hydroxylated bixbyite In₂O₃(111) with a bridging OH coverage of 3.4 per nm², in which 2.3 OH per nm² have been replaced by F, reaction OH(surface) + 1/2 F2(g) → F(surface) + 1/2 O2(g) + 1/2 H2(g), 1.78 nm² supercell by HSE06//r²SCAN+rVV10 (remark: not checked against measurements) -> mean reaction energy (from zero up to this coverage) -0.68 eV
reduced-density amorphous InGaZnO₄ (ρ = 5.53 g cm⁻³), In atom (neighbours O at 2.05, 2.06, 2.19, 2.26, 2.30 and 2.52 Å; nearest metal In at 3.10 Å; 4.59 Å from the defect) at an O vacancy (charge +1; the missing O was bonded to 2 In and 1 Ga; nearest metals In at 1.9 Å, In at 2.2 Å, Ga at 2.9 Å, Ga at 3.2 Å and Zn at 3.2 Å) by r²SCAN (remark: a learned potential made the glass; this form is never the stable one in HSE06) -> net s spin on the atom (in its PAW sphere) 0.001 electrons, net p spin on the atom (in its PAW sphere) 0.000 electrons, net d spin on the atom (in its PAW sphere) 0.000 electrons
sinoite (disilicon dinitride oxide), pair made of a vacant Si site and a vacant O site, charge -1, spin 1/2, about C1 symmetry, nucleus: O with 2 Si at 1.61 to 1.63 Å, 2.79 Å from the atom with the most spin by PBEsol on HSE06 geometries -> isotropic ¹⁷O hyperfine coupling a 3.27 MHz, axial ¹⁷O hyperfine coupling b (A∥ = a + 2b) -0.19 MHz, quadrupole coupling eQVzz/h of ¹⁷O -5.08 MHz, net spin on the atom (in its Voronoi cell) -0.001 electrons
a-HfO₂ on a-In₃GaZn₂O₈, Hf atom (bonded to 5 O at 1.90 to 2.10 Å; 4.5 Å from the defect's centre; 1.6 Å into the amorphous HfO2 from the interface) at an O vacancy with added H (charge +3; 0.3 Å into the amorphous HfO2 from the interface) in a stack by HSE06 ΔSCF (remark: atoms' shifts narrowly missed their lab check; one small model of the interface; includes a wider rearrangement of the stack; atoms move off their sites; the passivant doesn't stay bonded at the defect; the frozen core made Hf's shifts 21% too large in test molecules) -> core-level Hf 4f binding-energy shift (relative to the same atom without the defect) 0.79 eV
clean Ge(100)-p(2×2) with buckled dimers, Si atom (in H8NSi3; bonded to 2 H and N, and to Ge of the surface) of reacted trisilylamine (split into H8NSi3 (on Ge) and H (on Ge)), surface coverage 0.78 nm⁻² by HSE06 ΔSCF on r²SCAN+rVV10 geometries (remark: its lab check passed, but had no case like this; other products may be lower) -> core-level Si 2p3/2 binding energy (from the vacuum level of the adsorbate-free surface, calibrated to one measured line) 105.62 eV
HfO₂ (Pca2₁) doped with Ti at 6.25% of the cation sublattice, in-plane cell vectors of the polar phase's (111) plane scaled by 0% biaxial strain, own orientation of lowest energy, one special quasi-random Hf₃₀Ti₂O₆₄ cell by LDA (remark: not checked against measurements) -> energy relative to the polar Pca21 film 0.0 meV per formula unit
perovskite SrTiO3 with 4 La for Sr and 4 Ga for Ti in 8 formula units, one quasi-random cell, stress-free, space group P1, pseudocubic axes a ≤ b ≤ c by GGA-PBEsol (remark: not checked against measurements; the cell is polar, so this may be a frozen ferroelectric's response; omits the quantum motion that keeps real SrTiO3 non-polar; includes local shifts around the defects) -> ionic polarization from formal charges 2.8 μC/cm²
the reaction CH3CH* + O* → CH3C* + OH* on Rh(211) by harmonic transition-state theory on rev-vdW-DF2 (remark: this method missed its lab check on barriers) -> log10 of the forward rate constant in s⁻¹ (200 °C, per site at unit coverages) 1.4, log10 of the forward rate constant in s⁻¹ (300 °C, per site at unit coverages) 3.4, log10 of the forward rate constant in s⁻¹ (400 °C, per site at unit coverages) 4.8, log10 of the backward rate constant in s⁻¹ (300 °C, per site at unit coverages) -2.6
a random zinc-blende Zn0.5Cd0.5Se alloy by r²SCAN -> lattice constant a 5.896 Å, mean Cd-Se bond length 2.641 Å, mean Se-Zn bond length 2.472 Å
otherwise hydrogen-covered 4H-SiC(0001̄), reaction SiH2Cl2(g) → SiH2Cl* + Cl* (dissociative adsorption) at two neighbouring top atoms (bare C and bare C), 0.98 nm² supercell by transition-state theory on r²SCAN+rVV10 (remark: this method missed its lab check on barriers; a barrierless path may exist; a spin crossing wasn't calculated; its electronic state is in doubt) -> log10 of the rate of crossing the barrier in s⁻¹ (from the gas at 1 Torr, per free site, 1100 °C) 1.6, log10 of the rate of crossing the barrier in s⁻¹ (from the gas at 1 Torr, per free site, 1350 °C) 1.8, log10 of the rate of crossing the barrier in s⁻¹ (from the gas at 1 Torr, per free site, 1600 °C) 1.9, log10 of the rate constant of crossing the barrier in s⁻¹ (from the adsorbed state, 1100 °C) 10.6
wurtzite AlN doped with 25% La on the cation sites, unstressed, disorder represented by a single Al₃₆La₁₂N₄₈ quasirandom cell by r²SCAN+rVV10 (remark: this method missed its lab check) -> electromechanical coupling kt² 3.2 %
the gas-phase dissociative ionization e⁻ + CuF2 → CuF + F⁺ + 2 e⁻ by PBE0-D3(BJ)//ωB97X-D3(BJ) (remark: not checked against measurements) -> thermochemical threshold energy at 0 K 21.24 eV